Calculated properties

| compound | case | method | remark | total electron-impact ionization cross section at 100 eV [Å²] | total electron-impact ionization cross section at 200 eV [Å²] | total electron-impact ionization cross section at 500 eV [Å²] | total electron-impact ionization cross section at 1000 eV [Å²] |
|---|---|---|---|---|---|---|---|
| gaseous GaMe(OH)2 | name: dihydroxo(methyl)gallium | binary-encounter-Bethe (BEB) theory on Hartree-Fock orbitals with an ωB97M-V threshold | not checked against measurements | 8.94 | 7.64 | 4.87 | 3.09 |